1. Hf4PtPd (space group P4/mmm): HSE06 density of states within about 0.2 eV of the Fermi level 0.439 states/eV per atom
2. Fe5Mn2Ti (space group #139): r²SCAN (remark: doubtful) density of states within about 0.2 eV of the Fermi level 0.764 states/eV per atom, spin polarisation near the Fermi level -47.38 %, largest spin moment on one atom 3.605 μB
3. CdSr2GeN (space group #11): optB88-vdW calculated band gap 0.00 eV
4. Cs4Se2TeS3 (space group #9), P1 order with 62% unlike pairs: AM05 (remark: doubtful: it includes the strain energy of another functional's geometry) formation energy -0.93 eV per atom
5. In7NAs6 (space group #160): PBEsol volume 26.3 Å³ per atom
6. ReCsCl6 (space group #166), at 3 GPa: r²SCAN calculated band gap 0.00 eV
7. SnMn4C2As (space group #187), on the lattice of Mn4GeC2As: HSEsol magnetic moment 1.48 μB per atom
8. Cr2Sc2Ba3As2O5 (space group #139), -1% biaxial strain in the (100) plane: PBEsol density of states within about 0.4 eV of the Fermi level 0.286 states/eV per atom, largest spin moment on one atom 2.582 μB, energy relative to the unstrained cell 1.495 meV/atom, mean in-plane stress, positive in tension -1.337 GPa
9. CoCuIn (space group I4mm), at 12 GPa: r²SCAN change in volume -6.646 %
10. Al2B4As3PSb2 (space group #8), +1.5% uniaxial strain along [010]: r2SCANh+SOC calculated band gap 1.02 eV
11. Pt2CoSc3 (space group #123): PBEsol density of states within about 0.2 eV of the Fermi level 0.592 states/eV per atom, spin polarisation near the Fermi level -3.66 %, largest spin moment on one atom 0.593 μB, magnetocrystalline anisotropy (positive for an easy axis) 0.017 meV/atom, magnetocrystalline anisotropy per volume (positive for an easy axis) 0.164 MJ/m³, orbital moment of the most magnetic element 0.040 μB
12. Sn3Ag2Sr (space group #191), on the lattice of SrAg2Al3: r²SCAN mean distance to the nearest neighbour 2.824 Å, mean distance from the Sn site to its 8 nearest neighbours 2.776 Å
13. GeSb6S10 (space group #166), +1.5% biaxial strain in the (0001) plane: HSE06 calculated smallest direct gap 0.781 eV
14. Ni5Mn3 (space group #65), +2% uniaxial strain along [010]: PET-OMat-S (machine-learned potential) energy relative to the unstrained cell 1.650 meV/atom, uniaxial stress, positive in tension 2.384 GPa
15. KHBr2 (space group #166): AM05 elastic Debye temperature 86.61 K
16. Zr2Pt3Pd3 (space group Pmmm): PBEsol volume 15.8 Å³ per atom
17. Ni3PdPtCo5 (space group #38): WC magnetic moment 1.15 μB per atom
18. Mg2SeS (space group Pmc21): rSCAN calculated band gap 3.64 eV
19. Sn2GeO3 (space group #15): SevenNet-0 (machine-learned potential) volume 15.6 Å³ per atom
20. PtWS3Te (space group #156): r2SCAN+rVV10 density 8.063 g/cm³, mean distance to the nearest neighbour 2.470 Å, lattice constant a 3.500 Å, lattice constant c 11.70 Å, mean distance from the W site to its 6 nearest neighbours 2.463 Å
21. Co6BGe2 (space group P-62m): vdW-DF-cx (remark: doubtful: it includes the strain energy of another functional's geometry) formation energy -0.17 eV per atom
22. H3Se2 (space group #1), at 1 GPa: LDA volume 13.6 Å³ per atom
23. TiWMn4 (space group P-3m1): AM05 (remark: doubtful: it includes the strain energy of another functional's geometry) formation energy -0.23 eV per atom
24. GaIn4As3Sb2 (space group #44), +1.5% biaxial strain in the (010) plane: PET-OMat-S (machine-learned potential) volume 25.6 Å³ per atom